crystal, symmetry, case, functional, remark, calculated band gap [eV], experimental value
Ni3GeS4, #25, -, HISS, -, 0.00, -
C7Si, #115, -, DFT (LDA), -, 1.42, -
In3Ga4P6As, R3m, -, r2SCAN+D4, -, 1.07, -
SrTaH7, P21/m, -, DFT-HSE06, -, 2.59, -
InCdBi, #62, -, TM, -, 0.00, -
Mg6SeS2Te3, #157, biaxially strained by +1% in the (0001) plane, r2SCAN0, -, 3.50, -
TiTaRe4, #216, -, rev-vdW-DF2, -, 0.00, -
CsCrAs2S7, #5, -, PBEsol+DMFT, not the ground state, 1.39, -
Mg2HfGeO6, R3, +3.6% uniaxial strain along [0001], WC, -, 3.89, -
Sc2LiAgS4, #46, in the unit cell of Sc2LiAgSe4, r2SCANh, -, 2.02, -
Ti3SnO8, #71, -, DFT-HSE06, -, 3.44, -
ZrRuSi, Pnma, -, LAK, -, 0.00, "ZrRuSi (Fe2P type, P-62m): band gap = 0 eV (a metal, no gap)"
C22H14N2O2S, #15, "+1.6% (100) biaxial strain, out-of-plane dimension fixed", HSE06+D3(BJ), -, 2.47, -
MoSiO2, #156, -, optB88-vdW, -, 0.00, -
Mg2Cd2SSe3, P3m1, -, DFT-PBEsol, -, 1.22, -
Li2SnGeO4, Cm, -, DFT-HSE06, -, 3.86, -
Ga3AlSe3S, #156, biaxially strained by -1.5% in the (0001) plane, HSE06+D3, -, 2.08, -
SrO, P63/mmc, -2% biaxial strain in the (11-20) plane, DD-r2SCANH, -, 5.46, unstrained SrO (Fm-3m): band gap = 5.8 eV
Ge2ZrF8, #12, "ε_[010] = +1%, uniaxial", r2SCAN+rVV10, -, 4.62, -
BeAg2GeSe4, C2, -, MS-PBEl, -, 0.95, -
NiAs-type barium oxide, #194, biaxially strained by -1% in the (10-10) plane, r2SCAN+D4, -, 2.88, "unstrained BaO (rocksalt, Fm-3m): band gap = 4.0 eV"
Rb2HgF6, Fm-3m, -0.8% uniaxial strain along [001], DFT-PBEsol, -, 0.00, -
Y2Ag, P-62m, at 4 GPa, DFT-r2SCAN, -, 0.00, -
Sb4TeSe3Cl4, P3m1, -1.6% biaxial strain in the (0001) plane, HSE06+D3, -, 1.69, -